Computed values

With DFT (PBEsol), we obtain for Hf2PdH2 (space group I4/mmm) a mean atomic volume of 12 Å^3/atom.
With the Bethe-Salpeter equation (on r2SCAN's bands, from G0W0's gap), we obtain for ordered Sr0.5Ca0.5O (space group R-3m, no. 166) (gap: G0W0) a calculated first bright exciton energy (based on the G0W0 gap) of 5.60 eV.
Calculations on NaAlF4 (space group P21/m, no. 11) with r2SCAN, of the electrons alone, at long wavelengths yield a refractive index n of 1.375 and a birefringence δ of 0.010.
Calculations on Y2PdIn (space group Fm-3m, no. 225) with r2SCAN meta-GGA yield a volumetric mass density of 6.85 g/cm3, an energy above the convex hull of competing phases of 106 meV/atom, an atomisation energy per atom of 4.38 eV atom⁻¹ and an electronic density of states at the Fermi level N(E_F) of 0.73 per eV per atom.